First-principles data

The reaction [C4H9S]* + HfCl4 → Cl* + [C4H9S]HfCl3 at a full inhibitor layer of butanethiol (bound by BuSH → C4H9S* + ½ H2; 5.7 per nm²) on Ru(0001) with a (2×2) overlayer of 0.25 ML O in hcp hollow sites (surface cell area 1.76 nm², p = 10 Pa) was studied in transition-state theory on optB88-vdW//r2SCAN+rVV10 (remark: not checked against measurements; from a constrained structure, not a true saddle; the top may be a constrained point on the way into the layer; with estimated vibrations), where its log10 of the net rate per site in s⁻¹, ignoring competing reactions (150 °C) equals -28.8, its log10 of the net rate per site in s⁻¹, ignoring competing reactions (250 °C) equals -23.4 and its log10 of the net rate per site in s⁻¹, ignoring competing reactions (350 °C) equals -19.7.